{"formula": "intermediate state in Y-O bond cleavage by HF(aq) in Y2O3 modeled as the cluster YCl2(H2O)-OY(OH)2(H2O)", "case": "3 further explicit waters, etchant at 1 mol/L, a path on which the metal first binds the new group; at this point: with the bond whole and a new group other than water on the metal", "xc": "B3LYP-D4/C-PCM", "d(Y–O) for the bond to the leaving group [Å]": 2.242, "interatomic distance between Y and F in the new bond [Å]": 2.143, "∠(new ligand–central atom–leaving group) [degrees]": 95}